PBE0-D3(BJ) on r2SCAN+rVV10 geometries predicts that the reaction P-O + CH3OH → P-OCH3 + H-O of one molecule with one P-O bond in amorphous phosphosilicate with a 1:8 phosphorus-to-silicon atom ratio (represented by Si₃₂P₄O₇₄) (for cleavage of one typical 1.56 Å bond between the P under attack (bound to 4 O) and the departing O (bound to 1 P and 1 Si, bond angle 144°)) (remark: not checked against measurements; the glass is a bond-switching model) has a pre-reactive complex energy relative to the separated reactants (free molecule and empty glass) of -0.58 eV. r2SCAN+rVV10 gives the reaction Si-O + HBr → Si-Br + H-O of one molecule with one Si-O bond in SiOₓ (amorphous, x = 1.75, cell formula Si₄₀O₇₀) (single bond of length 1.63 Å chosen for a low saddle-point energy, nearest neighbours 3 O and 1 Si for the attacked Si and 2 Si for the leaving O, angle at the latter 129°) (remark: not checked against measurements; the glass is a bond-switching model) a pre-reactive complex energy relative to the separated reactants (free molecule and empty glass) of -0.43 eV. r2SCAN on r2SCAN+rVV10 geometries gives the reaction In-O + H2 → In-H + H-O of one molecule with one In-O bond in amorphous-phase InGaZnO₄ (for one 2.19 Å In–O linkage taken as typical, its attacked In having 6 bonds to O and its outgoing O bridging 4 In at 108°, 112° and 139° to the linkage) (remark: not checked against measurements; a learned potential made the glass; the search is unsure in glasses with a metal) a pre-reactive complex energy relative to the separated reactants (free molecule and empty glass) of 0.80 eV. r2SCAN on r2SCAN+rVV10 geometries predicts that the reaction S-S + CH3OH → S-OCH3 + H-S of one molecule with one S-S bond in amorphous-phase GeS₂ (at one 2.06 Å bond picked as typical, with the attacked S bonded to 1 S and 1 Ge, and the leaving S to 2 S at an angle of 107° to the bond) (remark: not checked against measurements; a learned potential made the glass) has a pre-reactive complex energy relative to the separated reactants (free molecule and empty glass) of -0.19 eV. rev-vdW-DF2 on r2SCAN+rVV10 geometries predicts that the reaction B-O + H2 → B-H + H-O of one molecule with one B-O bond in BSG dielectric containing four boron atoms per 15 silicon atoms (represented by Si₃₀B₈O₇₂) (for cleavage of one typical 1.36 Å bond between the B under attack (bound to 3 O) and the departing O (bound to 1 B and 1 Si, bond angle 125°)) (remark: not checked against measurements; the glass is a bond-switching model) has a pre-reactive complex energy relative to the separated reactants (free molecule and empty glass) of -0.15 eV. r2SCAN on r2SCAN+rVV10 geometries predicts that the reaction Si-O + NH3 → Si-NH2 + H-O of one molecule with one Si-O bond in amorphous-phase Hf₂Si₂O₅N₂ (one low-TS site: 1.61 Å Si–O bond, target Si with 3 O and 1 N nearest neighbours, departing O with 1 Si and 1 Hf nearest neighbours at an angle of 166° to the bond) (remark: not checked against measurements; a learned potential made the glass; other bonds change too; the search is unsure in glasses with a metal) has a pre-reactive complex energy relative to the separated reactants (free molecule and empty glass) of -0.39 eV. PBE0-D3(BJ) on r2SCAN+rVV10 geometries predicts that the reaction Y-O + NH3 → Y-NH2 + H-O of one molecule with one Y-O bond in amorphous-phase Y₂O₃ (one 2.33 Å Y–O bond selected for low product energy, attacked Y with 7 O neighbours, leaving O with 4 Y neighbours at 103°, 132° and 139° to the bond) (remark: not checked against measurements; a learned potential made the glass; other bonds change too; the search is unsure in glasses with a metal; includes a lasting rearrangement of the glass) has a pre-reactive complex energy relative to the separated reactants (free molecule and empty glass) of 0.06 eV. r2SCAN on r2SCAN+rVV10 geometries predicts that the reaction Si-O + HCl → Si-Cl + H-O of one molecule with one Si-O bond in amorphous SiO₂ (low density) (attack on Si bonded to 4 O, cleaving one typical 1.62 Å bond to O that bridges 2 Si at 123°) (remark: not checked against measurements; the glass is a bond-switching model) has a pre-reactive complex energy relative to the separated reactants (free molecule and empty glass) of -0.16 eV. PBE0-D3(BJ) on r2SCAN+rVV10 geometries predicts that the reaction Si-C + HBr → Si-Br + H-C of one molecule with one Si-C bond in SiOCN (amorphous, 11 at% H, model formula Si₄₀O₄₀N₁₈C₁₀H₁₄) (single Si–C bond (2.03 Å) selected for a low-lying transition state, with the Si under attack coordinated by 1 O + 1 N + 2 C and the leaving C coordinated by 4 Si, angles to the bond 99°, 115° and 116°) (remark: not checked against measurements; the glass is a bond-switching model) has a pre-reactive complex energy relative to the separated reactants (free molecule and empty glass) of -0.61 eV. r2SCAN+rVV10 predicts that the reaction Sn-O + NH3 → Sn-NH2 + H-O of one molecule with one Sn-O bond in amorphous-phase SnO₂ (single site chosen for a low-energy product: bond length 2.04 Å, Sn under attack with 6 O neighbors, departing O with 2 Sn neighbors and a bond angle of 141°) (remark: not checked against measurements; a learned potential made the glass; other bonds change too; the search is unsure in glasses with a metal) has a pre-reactive complex energy relative to the separated reactants (free molecule and empty glass) of 0.20 eV. PBE0-D3(BJ) on r2SCAN+rVV10 geometries gives the reaction Si-OH + HBr → Si-Br + H2O of one molecule with one Si-OH bond in amorphous SiO2 with one OH group to six Si (modelled as Si36O75H6) (at one 1.61 Å bond picked as typical, with the attacked Si bonded to 4 O, and the leaving O to 1 H and 1 Si at an angle of 125° to the bond) (remark: not checked against measurements; the glass is a bond-switching model) a pre-reactive complex energy relative to the separated reactants (free molecule and empty glass) of -0.34 eV. r2SCAN+rVV10 predicts that the reaction Si-O + HCl → Si-Cl + H-O of one molecule with one Si-O bond in amorphous Al2SiO5 (at one 1.57 Å bond picked for a low transition state, with the attacked Si bonded to 4 O, and the leaving O to 1 Si and 1 Al at an angle of 134° to the bond) (remark: not checked against measurements; a learned potential made the glass; other bonds change too; the search is unsure in glasses with a metal; includes a lasting rearrangement of the glass) has a pre-reactive complex energy relative to the separated reactants (free molecule and empty glass) of 0.27 eV.